First-principles data

When cubic NbRuNiAl(110) [F-43m] (6.4 Å film) is calculated with PET-OMat-S (machine-learned potential), the surface energy σ is 1.86 J m-2. We ran HSE03+SOC on rhombohedral BaPdGe2(11-20) [R-3m] (4.3 Å film) (remark: doubtful: it includes the strain energy of another functional's geometry) and found that its surface energy σ is 0.70 J m-2. We ran HISS+SOC on monoclinic Sn3AsTe2(001) [C2/m] (19.7 Å film) (remark: doubtful: it includes the strain energy of another functional's geometry) and found that its surface energy σ is 0.19 J m-2. When orthorhombic CoSn4(110) [Ccce] (10.9 Å film) is calculated with HSE (remark: doubtful: it includes the strain energy of another functional's geometry), the surface energy σ is 0.70 J m-2. We ran GGA-PBEsol on tetragonal SrRuAgP(100) [P4/nmm] (7.9 Å film) and found that its surface energy σ is 1.24 J m-2. When hexagonal LaAu2In(10-10) [P63/mmc] (12.5 Å film) is calculated with BEEF-vdW (remark: doubtful: it includes the strain energy of another functional's geometry), the surface energy σ is 0.93 J m-2. When orthorhombic TaRu6Ga5(010) [Cmmm] (12.8 Å film) is calculated with rMS-RPBEl (remark: doubtful: it includes the strain energy of another functional's geometry), the surface energy σ is 1.92 J m-2. We ran DFT-LDA on cubic LiCaCoH6(110) [F-43m] (4.7 Å film) (remark: doubtful: it includes the strain energy of another functional's geometry) and found that its surface energy σ is 0.65 J m-2. We ran HSE03 on orthorhombic Nb6Mo5Ge(001) [Immm] (20.3 Å film) (remark: doubtful: it includes the strain energy of another functional's geometry) and found that its surface energy σ is 3.05 J m-2. We ran r2SCAN+rVV10 on tetragonal MgTi2Mo(110) [P4/mmm] (4.5 Å film) (remark: doubtful: it includes the strain energy of another functional's geometry) and found that its surface energy σ is 1.96 J m-2. When rhombohedral PtPdSi4(11-20) [R-3m] (6.1 Å film) is calculated with MS-B86bl (remark: doubtful: it includes the strain energy of another functional's geometry), the surface energy σ is 1.06 J m-2. When rhombohedral ZnInAsSe(11-20) [R3m] (8.3 Å film) is calculated with r²SCAN, the surface energy σ is 0.45 J m-2. When tetragonal BaIn4Ge2(001) [P42/mnm] (6.7 Å film) is calculated with r²SCAN, the surface energy σ is 0.43 J m-2. When orthorhombic ScCuB(100) [Cmcm] (3.4 Å film) is calculated with HSE (remark: doubtful: it includes the strain energy of another functional's geometry), the surface energy σ is 2.10 J m-2. We ran MACE-MPA-0 (machine-learned potential) on the (110) surface of Co4Pt5Zn [P4/mmm] (3.8 Å film) and found that its surface energy σ is 1.94 J m-2. We ran r2SCAN+D3(BJ) on tetragonal ScGeTaO6(100) [P42nm] (9.3 Å film) and found that its surface energy σ is 1.41 J m-2.